Computed values

HSE06 on r²SCAN geometries predicts that an In atom (neighbours O at 2.09, 2.12, 2.14 and 2.20 Å; nearest metal Zn at 3.14 Å; 1.98 Å from the defect) at an O vacancy holding one H (charge 0; as H on metal; the missing O was bonded to 2 In and 1 Zn; nearest metals In at 2.0 Å, In at 2.0 Å, Zn at 2.2 Å, Ga at 2.9 Å and Ga at 3.0 Å) in InGaZnO$_{4}$ (amorphous) (remark: a learned potential made the glass; it may ionize in a larger cell; this form is never the stable one in HSE06) has a local s spin magnetization inside the PAW sphere of 0.051 electrons, a p component of the local spin magnetization in the PAW sphere of 0.032 electrons and an atomic d spin population ρ$_{d}$ within the PAW radius of 0.013 electrons.